DFT results

rocksalt KCl
functional: DD-r2SCANH
calculated bandgap energy: 8.9 eV
experiment: band gap 8.5 eV (NaCl type)

K2TlScF6 (F-43m, no. 216)
functional: r2SCAN0
calculated bandgap energy: 8.0 eV